Task: estimate the HSE06 result for Au3 Sb4 Tm3 in I-43d, cubic.
Answer: lattice thermal conductivity along the most conductive direction at room temperature from the Boltzmann transport equation with HSE06 1.29 W/(m K)

Task: estimate the HSE06 result for La3 O6 Y1 in Ia-3, cubic (temperature: 300).
Answer: lattice thermal conductivity along the most conductive direction at room temperature from the Boltzmann transport equation with HSE06 6.23 W/(m K), average lattice thermal conductivity without isotope scattering at room temperature from the Boltzmann transport equation using HSE06 6.23 W/(m K), relative weight of the four-phonon channel in the scattering of phonons that carry heat, from HSE06-based Boltzmann transport at room temperature 2.5 %, phonon MFP at 50% of cumulative κ_L at room temperature from the HSE06 Boltzmann transport equation 81.4 nm, a-axis lattice thermal conductivity at room temperature (BTE, HSE06) 6.23 W/(m K) and b-axis lattice thermal conductivity at room temperature (HSE06, phonon BTE) 6.23 W/(m K)

Task: estimate the HSE06 result for Cd2Si2As3P in C2.
Answer: lattice thermal conductivity along the most conductive direction at room temperature from the Boltzmann transport equation with HSE06 10.04 W/(m K)

Q: What does HSE06 give for high-temperature clinoenstatite (MgSiO3) in C2/c (temperature: 300)?
A: The lattice thermal conductivity along the most conductive direction at room temperature from the Boltzmann transport equation with HSE06 is 10.88 W/(m K), the average lattice thermal conductivity without isotope scattering at room temperature from the Boltzmann transport equation using HSE06 is 7.55 W/(m K), the relative weight of the four-phonon channel in the scattering of phonons that carry heat, from HSE06-based Boltzmann transport at room temperature is 8.8 %, the phonon MFP at 50% of cumulative κ_L at room temperature from the HSE06 Boltzmann transport equation is 31.8 nm, the a-axis lattice thermal conductivity at room temperature (BTE, HSE06) is 6.08 W/(m K) and the b-axis lattice thermal conductivity at room temperature (HSE06, phonon BTE) is 5.54 W/(m K).
As measured, MgSiO3 (enstatite, Pbca) has a thermal conductivity of 4.34 W/(m K) (293 K).

Task: estimate the HSE06 result for Al2 Mo1 O6 in P42/mnm, tetragonal.
Answer: lattice thermal conductivity along the most conductive direction at room temperature from the Boltzmann transport equation with HSE06 10.44 W/(m K)

Task: estimate the HSE06 result for Mg1 S2 Zn1 in Pna21, orthorhombic (temperature: 300).
Answer: lattice thermal conductivity along the most conductive direction at room temperature from the Boltzmann transport equation with HSE06 13.33 W/(m K), average lattice thermal conductivity without isotope scattering at room temperature from the Boltzmann transport equation using HSE06 13.17 W/(m K), relative weight of the four-phonon channel in the scattering of phonons that carry heat, from HSE06-based Boltzmann transport at room temperature 8.5 %, phonon MFP at 50% of cumulative κ_L at room temperature from the HSE06 Boltzmann transport equation 170.6 nm, a-axis lattice thermal conductivity at room temperature (BTE, HSE06) 12.20 W/(m K) and b-axis lattice thermal conductivity at room temperature (HSE06, phonon BTE) 12.69 W/(m K)

Task: estimate the HSE06 result for Ag2 In2 S3 Te1 in C2, monoclinic (temperature: 300).
Answer: lattice thermal conductivity along the most conductive direction at room temperature from the Boltzmann transport equation with HSE06 1.39 W/(m K), average lattice thermal conductivity without isotope scattering at room temperature from the Boltzmann transport equation using HSE06 1.24 W/(m K), relative weight of the four-phonon channel in the scattering of phonons that carry heat, from HSE06-based Boltzmann transport at room temperature 25.8 %, phonon MFP at 50% of cumulative κ_L at room temperature from the HSE06 Boltzmann transport equation 60.9 nm, a-axis lattice thermal conductivity at room temperature (BTE, HSE06) 1.36 W/(m K) and b-axis lattice thermal conductivity at room temperature (HSE06, phonon BTE) 1.08 W/(m K)

Q: What does HSE06 give for CuZnGaTe3 in Cm (temperature: 300, grain: 20)?
A: The lattice thermal conductivity along the most conductive direction at room temperature from the Boltzmann transport equation with HSE06 is 10.21 W/(m K), the average lattice thermal conductivity without isotope scattering at room temperature from the Boltzmann transport equation using HSE06 is 9.37 W/(m K), the relative weight of the four-phonon channel in the scattering of phonons that carry heat, from HSE06-based Boltzmann transport at room temperature is 14.0 %, the phonon MFP at 50% of cumulative κ_L at room temperature from the HSE06 Boltzmann transport equation is 126.1 nm, the a-axis lattice thermal conductivity at room temperature (BTE, HSE06) is 8.92 W/(m K) and the b-axis lattice thermal conductivity at room temperature (HSE06, phonon BTE) is 10.21 W/(m K).